Q: What does r2SCAN give for Ge solute in trigonal diniobium nitride (Nb2N) in No. 162 (Δμi ≤ 0 and vacancy E_f ≥ 0 as the only bounds on the rich limits, no limits from other compounds) (remark: not checked against measurements; a lower, disordered structure isn't counted; this route is in doubt)?
A: The activation energy for interstitial diffusion at equilibrium under Nb-rich conditions, referenced to the most stable site is 3.84 eV and the activation energy for interstitial diffusion at equilibrium under N-rich conditions, referenced to the most stable site is 4.58 eV.

Q: What does PBEsol on r2SCAN geometries give for Cd solute in hexagonal niobium mononitride (NbN) in No. 187 (Δμi ≤ 0 and vacancy E_f ≥ 0 as the only bounds on the rich limits, no limits from other compounds) (remark: not checked against measurements; a structure wasn't relaxed in its final electronic state; a lower, disordered structure isn't counted; this route is in doubt)?
A: The activation energy for interstitial diffusion at equilibrium under Nb-rich conditions, referenced to the most stable site is 10.63 eV and the activation energy for interstitial diffusion at equilibrium under N-rich conditions, referenced to the most stable site is 13.29 eV.

Q: What does PBEsol on r2SCAN geometries give for Be solute in hexagonal molybdenum phosphide (MoP) in No. 187 (Δμi ≤ 0 and vacancy E_f ≥ 0 as the only bounds on the rich limits, no limits from other compounds) (remark: not checked against measurements)?
A: The activation energy for interstitial diffusion at equilibrium under Mo-rich conditions, referenced to the most stable site is 3.11 eV and the activation energy for interstitial diffusion at equilibrium under P-rich conditions, referenced to the most stable site is 1.97 eV.

Q: What does RPBE on r2SCAN geometries give for dissolved Zr in Ta4N5 in I4/m (rich limits set by the pure elements or spontaneous vacancies, ignoring other compounds) (remark: not checked against measurements)?
A: The activation energy for interstitial diffusion at equilibrium under Ta-rich conditions, referenced to the most stable site is 5.97 eV and the activation energy for interstitial diffusion at equilibrium under N-rich conditions, referenced to the most stable site is 7.74 eV.

Task: estimate the optB86b-vdW on r2SCAN geometries result for dissolved Cd in V2N in P-31m (rich limits set by the pure elements or spontaneous vacancies, ignoring other compounds) (remark: not checked against measurements).
Answer: activation energy for interstitial diffusion at equilibrium under V-rich conditions, referenced to the most stable site 4.70 eV and activation energy for interstitial diffusion at equilibrium under N-rich conditions, referenced to the most stable site 6.34 eV

Q: What does optB86b-vdW on r2SCAN geometries give for Be solute in cubic tungsten mononitride (WN) in No. 221 (Δμi ≤ 0 and vacancy E_f ≥ 0 as the only bounds on the rich limits, no limits from other compounds) (remark: not checked against measurements)?
A: The activation energy for interstitial diffusion at equilibrium under W-rich conditions, referenced to the most stable site is 5.90 eV and the activation energy for interstitial diffusion at equilibrium under N-rich conditions, referenced to the most stable site is 5.90 eV.

Q: What does r2SCAN give for dissolved Li in NbC in Fm-3m (rich limits set by the pure elements or spontaneous vacancies, ignoring other compounds) (remark: not checked against measurements; this route is in doubt)?
A: The activation energy for interstitial diffusion at equilibrium under Nb-rich conditions, referenced to the most stable site is 4.79 eV and the activation energy for interstitial diffusion at equilibrium under C-rich conditions, referenced to the most stable site is 4.86 eV.

Q: What does RPBE on r2SCAN geometries give for Rh solute in orthorhombic titanium disilicide (TiSi2) in No. 63 (Δμi ≤ 0 and vacancy E_f ≥ 0 as the only bounds on the rich limits, no limits from other compounds) (remark: not checked against measurements)?
A: The activation energy for interstitial diffusion at equilibrium under Ti-rich conditions, referenced to the most stable site is 4.75 eV and the activation energy for interstitial diffusion at equilibrium under Si-rich conditions, referenced to the most stable site is 4.07 eV.

Q: What does RPBE on r2SCAN geometries give for Os solute in trigonal tungsten semicarbide (W2C) in No. 162 (Δμi ≤ 0 and vacancy E_f ≥ 0 as the only bounds on the rich limits, no limits from other compounds) (remark: not checked against measurements)?
A: The activation energy for interstitial diffusion at equilibrium under W-rich conditions, referenced to the most stable site is 5.43 eV and the activation energy for interstitial diffusion at equilibrium under C-rich conditions, referenced to the most stable site is 5.48 eV.